Simulation summary

crystal; space group; system; method; remark; result
IrCp(CO)2 adsorbed on Ir(211) precovered with 7.7 O per nm²; -; 1.82 nm² cell; rev-vdW-DF2; an adsorbed state may be short-lived; "adsorbate net charge from Bader charge analysis 0.16 e; ΔΦ_ads -0.69 eV; highest harmonic vibrational frequency of the adsorbate 3124 cm-1"
Ni(CH₂CHCH₂)₂* decomposition to Ni(CH₂CHCH₂)(CH₂CHCH)* + H* over Ni/Si-terminated NiSi(111) with 2.6 atoms/nm² of predeposited silicon; -; slab cell with a surface area of 1.16 nm²; optB88-vdW//rev-vdW-DF2; "the same calculation in rev-vdW-DF2 missed its lab check on clean surfaces' barriers; the barrier may be too low, as DFT didn't follow the whole path; it binds differently on the clean surface"; change in transition-state energy from the clean surface, with both energies relative to the gas 1.58 eV
glassy HfSiO₄; -; reaction Si-O + HBr → Si-Br + H-O of one molecule with one Si-O bond, 3 typical bonds, averaged; PBE0-D3(BJ) on r2SCAN+rVV10 geometries; "the same calculation in r2SCAN+rVV10 missed its lab check on reaction energies; a learned potential made the glass; the search is unsure in glasses with a metal; many such bonds gave no path; at some sites the attacked bond doesn't fully break"; energy of reaction from the separated gas molecule and glass, negative when energetically favored 1.01 eV
amorphous HfO2 on amorphous In3GaZn2O8; -; "O atom (bonded to 1 Al at 1.88 Å, 1 Zn at 1.94 Å and 1 In at 2.11 Å; bonded to the added Al; 1.3 Å into the amorphous In3GaZn2O8 from the interface) at Al on In's site with added H (charge +1; 0.6 Å into the amorphous In3GaZn2O8 from the interface) in a stack"; r2SCAN ΔSCF on HSE06 geometries; "atoms' shifts narrowly missed their lab check; one small model of the interface"; O 1s CLS vs. the same atom with the defect absent -0.20 eV
hydroxylated m-HfO₂(001) with 7.6 bridging OH/nm²; -; "band of the bend of OH bonded to two Hf (the 3rd highest in wavenumber of 3 such; 3 modes per cell) at the reacting site before the step O-H* + MoO2Cl2 → O-MoO2Cl* + HCl, 1.1 nm² per periodic cell"; rev-vdW-DF2; "such values missed their lab check in r2SCAN+rVV10; less sure, as it couples to atoms that were held"; intensity-weighted mean harmonic frequency 645 cm-1
InF3(01-12); -; reaction In(OiPr)2* + F* + iPrOH(g) → In(OiPr)3* + HF(g) at a top In atom (originally bonded to 6 F), 1.17 nm² cell; HSE06-D3(BJ)//r2SCAN+rVV10; "not checked against measurements; a state may be metastable"; ligand-uptake reaction energy 0.59 eV
W substituting for Ga, with H added, near the a-Al₂O₃/a-InGa₃Zn₂O₈ interface; -; distance from interface 1 into the amorphous InGa₃Zn₂O₈: 0.6 Å; HSE; "one site in one model; includes a wider rearrangement of the stack; an unsure charge correction; the passivant doesn't stay bonded at the defect; its depth differs with its charge; not checked against measurements"; passivation energy with respect to molecular H₂ for EF at midgap of amorphous InGa₃Zn₂O₈ (exothermic < 0) -1.86 eV
monoclinic ZrO2; P21/c; Ge on Zr's site next to Hf on Zr's site, charge -1, spin 1/2, about C1 symmetry, nucleus: Ge with 3 O at 1.84 to 1.87 Å, part of the defect and with the most spin; HSE; this charge is never the stable one; "e²qQ/h of ⁷³Ge 31.7 MHz; EFG asymmetry parameter η 0.53; net spin within the atom's Voronoi cell 0.491 electrons; s-orbital spin population in the atom's PAW sphere 0.298 electrons; PAW-sphere p spin population of the atom 0.142 electrons; atomic d spin population ρd (PAW sphere) -0.001 electrons"
alpha-Al2O3; R-3c; Cl on O's site next to Ga on Al's site, charge +2, spin 1/2, about C1 symmetry, nucleus: O with 3 Al at 1.87 to 2.04 Å and 1 Ga at 2.11 Å, 2.64 Å from the atom with the most spin; r2SCAN on HSE06 geometries; the sign means little, as η is near 1; ¹⁷O NQCC 1.88 MHz
a Si vacancy with added 2 H near the interface of HfO2/SiO2 on Si(001); -; 3.0 Å into the Si from interface 1, the upper (001) face of Si against SiO2; HISS; "one site in one model; not checked against measurements"; passivation energy gain relative to 2 free H atoms (positive = bound), for charge -2 both with and without the added atoms 5.94 eV
zinc-blende GaAs; F-43m; Ag on Ga's site, net spin 2 μB at charge 0 and 1 μB at charge -1; HISS; such values missed their lab check; "photoluminescence linewidth at 0 K for recombination of a conduction-band electron with the defect in charge state 0 0.11 eV; emission FWHM at 0 K for hole capture in charge state -1 0.10 eV"
ligand-exchange pathway from Co(CH₂CHCH₂)(CO)₃ + TiCl₄ to CoCl(CO)₃ + Ti(CH₂CHCH₂)Cl₃ in the gas phase; -; -; transition-state theory with Eckart tunneling on r2SCAN-D4//ωB97X-D3(BJ); "not checked against measurements; needs a change of spin, so may be far slower; another path, which needs no crossing of spins, may set the rate"; "log10 of the triplet-channel high-pressure limiting rate coefficient in cm³ molecule⁻¹ s⁻¹ at 100 °C -32.9; log10 of the triplet-channel high-pressure limiting rate coefficient in cm³ molecule⁻¹ s⁻¹ at 200 °C -28.9; log10 of the triplet-channel high-pressure limiting rate coefficient in cm³ molecule⁻¹ s⁻¹ at 300 °C -26.2; log10 of the triplet-channel high-pressure limiting rate coefficient in cm³ molecule⁻¹ s⁻¹ at 400 °C -24.3"
c-boron nitride; -; migration of the Cr interstitial, path: the lowest for long-range travel, charge +2; r²SCAN; not checked against measurements; "diffusion barrier 2.28 eV; activation volume for migration (positive when the barrier increases with pressure) 1.7 Å3; strain derivative of the migration barrier for biaxial strain in the (001) plane (tensile positive), minimum over orientations -92 meV/%; maximum ∂Em/∂ε_biax over orientations, (001) plane, tensile strain positive -8 meV/%; lowest (signed) strain coefficient of the migration energy among orientations, under uniaxial tension along [110] -221 meV/%; maximum strain derivative of the migration barrier over orientations, uniaxial stress along [110] (tensile strain positive) 128 meV/%"
reaction WO2Cl2(g) + 3/11 chd(g) → W(s) + 3/11 CO2(g) + 15/11 CO(g) + 2 HCl(g) + 1/11 H2O(g); -; chd: 1,3-cyclohexadiene; optB88-vdW//rev-vdW-DF2; this method missed its lab check, putting depositions too far uphill; "electronic reaction energy ΔEr 3.48 eV; Gibbs free energy change at 200 °C for gaseous reactants and products each at 1 bar 1.61 eV; Gibbs free energy change at 300 °C for gaseous reactants and products each at 1 bar 1.27 eV; Gibbs free energy change at 400 °C for gaseous reactants and products each at 1 bar 0.93 eV"
amorphous In-Ga-Zn oxide (In:Ga:Zn = 2:1:3); -; "O atom (bonded to 1 In, 1 Ga and 1 Zn; 2.92 Å from the defect) at an O vacancy holding one H (charge -1; as H on metal; the missing O was bonded to 2 In and 2 Zn; nearest metals In at 2.2 Å, In at 2.3 Å, Zn at 2.4 Å, Ga at 2.9 Å and Zn at 3.0 Å)"; LAK on r2SCAN geometries; "such values missed their lab check; a learned potential made the glass; it may ionize in a larger cell; metals trap two of the electrons, and in HSE06 such forms are almost never as stable as charge +1"; ¹⁷O C_Q 4.40 MHz
Ru (ruthenium metal); P6₃/mmc, #194; ordered alloy with Se substituting for 1 of 16 Ru atoms, neutral Ru15Se cell of symmetry Pm, in tension along [0001], other stresses relaxed; r²SCAN; "run without spin, though a magnetic state lies lower at the highest stress; the cell distorts with no load, and only one orientation of that was followed"; "strain energy at 11.2% tensile strain 173.5 meV/atom; strain energy at 12.5% tensile strain 200.8 meV/atom"
cubic CoSi (cobalt monosilicide); P2₁3, #198; migration of the N interstitial, at the top of the highest barrier on the 3D diffusion pathway, 3 Si and 3 Co neighboring N; r²SCAN; -; "ħω of N (softer of two modes perpendicular to the path, fixed host) 67 meV; energy ħω of the higher of the two N modes transverse to the diffusion path (frozen lattice) 75 meV"
Si_Ga defect near the interface of Si₃N₄ with the polar faces of Al₀.₂₅Ga₀.₇₅N; -; 3.9 Å into the Al0.25Ga0.75N from interface 2, the N face, (000-1), of Al0.25Ga0.75N against Si3N4, at a site bonded to 4 N, Fermi level at the VBM of Al0.25Ga0.75N, against Si and α-Ga; HISS; "one site in one model; a hybrid's energy for a metal is a doubtful reference; not checked against measurements"; formation energy, charge state +1 -3.76 eV
tetragonal TiAlN₂; I4₁/amd, #141; migration of the B interstitial, via a kick-out step in which B replaces a lattice N atom; r2SCAN+rVV10 on rescaled r2SCAN geometries; not checked against measurements; "Em (3D diffusion, without ZPE) 0.94 eV; ZPE-corrected 3D migration barrier (ZPE from r2SCAN) 0.88 eV"
gaseous TePh2; -; name: diphenyltellurium; PBE0-D3(BJ)//ωB97X-D3(BJ); "not checked against measurements; the ion is at best metastable"; "adiabatic electron affinity Eea 0.04 eV; anion vertical detachment energy 1.45 eV"
aqueous cleavage of the Si-O bond of Si(OSiH₃)(OH)₂-OH (a cluster model of SiO₂) by OH⁻; -; 3 extra explicit H2O, [etchant] = 1 M, associative pathway; ωB97M-V/SMD//B3LYP-D4; this method missed its lab check; "reactant-complex free energy at 25 °C, referenced to the free reactants -16.1 kJ/mol; ΔG_TS1 relative to the sum of the isolated reactants (Si–O bond making, T = 25 °C) 34.5 kJ/mol; ΔG(INT) vs. separated reactants (adduct, 25 °C) 4.5 kJ/mol; ΔG_TS2 (Si-O breaking + H transfer, T = 25 °C, relative to the free reactants) 37.9 kJ/mol; product-complex free energy at 25 °C, referenced to the free reactants -16.4 kJ/mol"
rutile GeO2; P42/mnm; Rh on Ge's site, net spin 1 μB at charge 0 and 0 μB at charge -1; DD-r2SCAN + one-dimensional multiphonon theory with HSE06 coupling; "other routes probably dominate; such values missed their lab check badly, and real capture can be far faster"; σp(T = 300 K) for direct multiphonon capture of a hole at a defect of charge -1 1.5e-19 cm²
C-substituted InSb (F-43m, 1.56% C occupancy on the Sb site, 2.3×10²⁰ cm⁻³); -; periodic dopants (q = 0), undoped r2SCAN+rVV10 cell; r²SCAN; the same calculation in HSE06 missed its lab check; relative change in the optical effective mass due to spin-orbit coupling for the undoped host at the same hole density in the rigid-band approximation 20 %
AlN (aluminum nitride); -; C incorporated on the Al sublattice, spin magnetic moments of 0 and 1 μB in charge states +1 and 0, respectively; r²SCAN; this method missed its lab check; "(1+/0) level relative to the valence band maximum 3.20 eV; (1+/0) level's depth below the conduction band minimum 1.70 eV"